Calculated properties

| Crystal | Case | Theory | Remark | Arrhenius activation energy of the reaction from the adsorbed state (250 °C) [eV] | Log10 of the prefactor of the reaction from the adsorbed state in s⁻¹ (250 °C) | Log10 of the rate constant of the reaction from the adsorbed state in s⁻¹ (250 °C) | Log10 of the reverse rate constant in s⁻¹ (250 °C) | Arrhenius activation energy of desorption of the gaseous product (250 °C) [eV] | Log10 of the prefactor of desorption of the gaseous product in s⁻¹ (250 °C) |
|---|---|---|---|---|---|---|---|---|---|
| amorphous SiO2 with a methylated surface, used as a model of SiOCH, having 2.8 Si-CH3 and 1.4 OH per square nanometer | reaction O-H* + RuCp2 → O-Ru(C5H5)* + CpH (RuCp2 = bis(cyclopentadienyl)ruthenium) at a full inhibitor layer of bis(dimethylamino)dimethylsilane (bound by SiMe2(NMe2)2 + H* → SiC4H12N* + C2H7N; 0.7 per nm²), 1.45 nm² cell, gas at 10 Pa | transition-state theory on r2SCAN+rVV10 | not checked against measurements; one patch of a glass that a learned potential made; the slab may have a lower form; with estimated vibrations | 2.38 | 12.0 | -10.9 | 6.8 | 1.44 | 18.6 |